Calculations on a Ga atom (bonded to 5 O at 1.90 to 2.00 Å) in a-InGaZnO4 model prepared by cooling at 270 K/ps (no defects, quench #8) with LAK on r2SCAN geometries (remark: such values missed their lab check; a learned potential made the glass) yield a C_Q(⁷¹Ga) of 16.1 MHz.